compound & space group & case & method & remark & result \\
\hline
Ga$_2$ZrScGe$_2$ & Amm2 & (010)-oriented surface, d$_{slab}$ = 5.8 Å & DFT-r2SCAN & doubtful & density of states within about 0.2 eV of the Fermi energy 0.464 states/eV per atom \\
FeB-type YNi & Pnma & (010) surface, 8.1 Å film & DFT-r2SCAN & - & density of states within about 0.2 eV of the Fermi energy 0.691 states/eV per atom \\
barium monosilicide (BaSi) & Cmcm & (001)-oriented surface, d$_{slab}$ = 8.2 Å & DFT-PBE & - & density of states within about 0.2 eV of the Fermi energy 0.895 states/eV per atom \\
V2CSi & R-3m & - & DFT-PBEsol & - & density of states within about 0.2 eV of the Fermi energy 0.971 states/eV per atom; ⟨v$_F$⟩ 2.861 10⁵ m/s \\
hafnium nitride (HfN) & P6$_3$/mmc & (10$\bar{1}$0)-oriented surface, d$_{slab}$ = 10.8 Å & DFT-r2SCAN & - & density of states within about 0.2 eV of the Fermi energy 0.350 states/eV per atom \\
W$_3$Ta & Cmmm & - & rev-vdW-DF2 & - & density of states within about 0.2 eV of the Fermi energy 0.372 states/eV per atom; ⟨v$_F$⟩ 7.542 10⁵ m/s \\
sudburyite (PdSb) & P63/mmc & (11-20) surface, 8.1 Å film & revPBE & - & density of states within about 0.2 eV of the Fermi energy 0.487 states/eV per atom \\
211 MAX phase Zr$_2$CAl & - & (10$\bar{1}$0)-oriented surface, d$_{slab}$ = 5.7 Å & DFT-r2SCAN & - & density of states within about 0.2 eV of the Fermi energy 0.857 states/eV per atom \\
ordered Hf$_{0.5}$Ti$_{0.5}$Si & P2$_1$/m & (010)-oriented surface, d$_{slab}$ = 3.7 Å & DFT-PBE & - & density of states within about 0.2 eV of the Fermi energy 0.740 states/eV per atom \\
ordered Hf$_{0.5}$Zr$_{0.5}$Si & P2$_1$/m & (100)-oriented surface, d$_{slab}$ = 10.6 Å & DFT-PBE & - & density of states within about 0.2 eV of the Fermi energy 0.531 states/eV per atom \\
AlB2-type molybdenum diboride & - & (11$\bar{2}$0)-oriented surface, d$_{slab}$ = 9.1 Å & DFT-PBEsol & - & density of states within about 0.2 eV of the Fermi energy 0.468 states/eV per atom \\
HfIr3 & - & (111) film, about 9 Å thick, with Ta for the outermost Hf & revPBE & - & density of states within about 0.2 eV of the Fermi energy 1.019 states/eV per atom \\
Ni2GeSi & P21 & (100) surface, 9.3 Å film & DFT-PBE & - & density of states within about 0.2 eV of the Fermi energy 0.413 states/eV per atom \\
Pb$_4$AuRh & I422 & (100)-oriented surface, d$_{slab}$ = 7.0 Å & DFT (LDA) & doubtful: the average over energy may be far from the value at the Fermi level itself, and can even change the other way & density of states within about 0.2 eV of the Fermi energy 0.515 states/eV per atom \\
CuGa$_2$ & - & (110) surface slab, ca. 10 Å thick, outermost gallium exchanged for cobalt & DFT (LDA) & - & density of states within about 0.2 eV of the Fermi energy 0.904 states/eV per atom; spin polarization ratio near the Fermi energy -57.91 %; max. atomic spin moment m$_s$ 1.449 μB \\
AlInAsSb & P3m1 & - & DFT (LDA) & doubtful & density of states within about 0.2 eV of the Fermi energy 0.043 states/eV per atom \\
SnNbS$_4$ & P2/m & - & DFT-PBEsol & - & density of states within about 0.2 eV of the Fermi energy 0.434 states/eV per atom \\
FePd2Ni4 & C2/m & - & DFT-PBEsol & - & density of states within about 0.2 eV of the Fermi energy 1.233 states/eV per atom; spin polarization ratio near the Fermi energy -73.53 %; max. atomic spin moment m$_s$ 2.910 μB \\
TiSnSe4 & P2/m & sheet, 1 layer & DFT-PBE & - & density of states within about 0.2 eV of the Fermi energy 0.208 states/eV per atom \\
PtCuAl2 & P21 & (100) surface, 9.5 Å film & DFT-PBEsol & - & density of states within about 0.2 eV of the Fermi energy 0.373 states/eV per atom \\
BiAuAsCl & R3m & two-dimensional structure, layer number N = 1 & vdW-DF-C09 & - & density of states within about 0.2 eV of the Fermi energy 0.609 states/eV per atom \\
TiSi2-type titanium digermanide & - & - & DFT-PBEsol & - & density of states within about 0.2 eV of the Fermi energy 0.372 states/eV per atom \\
Zr2TiN3 & I4/mmm & (001) surface, 13.5 Å film & r2SCAN+rVV10 & - & density of states within about 0.2 eV of the Fermi energy 0.364 states/eV per atom \\
Ni$_3$Fe$_2$ & Immm & (001)-oriented surface, d$_{slab}$ = 19.0 Å & DFT-PBE & - & density of states within about 0.2 eV of the Fermi energy 0.950 states/eV per atom; spin polarization ratio near the Fermi energy -66.84 %; max. atomic spin moment m$_s$ 2.698 μB \\